Simulation summary

1. rutile polymorph of TiO2, (111) film at -1% biaxial strain, space group C2/m: r2SCAN+rVV10 (remark: not checked against measurements) strain energy E_strain relative to the zero-stress cell 8.7 meV per formula unit, mean biaxial stress (negative if compressive) -4.6 GPa
2. the gas-phase dissociative electron attachment e⁻ + RhH → Rh + H⁻: ωB97M-V//ωB97X-D3(BJ) (remark: not checked against measurements; a ground state's spin is unsure; an atom's spin-orbit lowering may be too small) Eth (thermochemical, 0 K) 2.22 eV
3. Cl-for-Sc substitution at the CSL interface of Al3Sc(111) and WC-type TaN(0001) (N-terminated), substituting on the most compressed Sc site, one solute atom per 0.87 nm², matched at 1:4 surface cells, rotated by 0°, TaN strained by -1.6% and -1.6%: r²SCAN (remark: not checked against measurements; an idealized interface, with no sites tried inside the TaN; the solute relaxes over 1 Å off that site) energy change on moving the solute from a substitutional site in bulk Al3Sc to the segregation site -0.14 eV
4. AlN(0001), with NH2 on three in four of the top Al atoms and NH3 on the rest, carrying the product of N-H* + Mo(NtBu)2(NMe2)2 → N-Mo(NtBu)2(NMe2)* + HNMe2, reaction Mo(NtBu)2(NMe2)* + H2 → MoH(NtBu)(NHtBu)(NMe2)*, 1.00 nm² cell, gas at 10 Pa: transition-state theory on rev-vdW-DF2//r2SCAN+rVV10 (remark: not checked against measurements; the polar slab has an unscreened field; the precursor's own reaction is doubtful; with estimated vibrations) log10 k_fwd (k_fwd in s⁻¹, adsorbed reactant) at 250 °C -7.7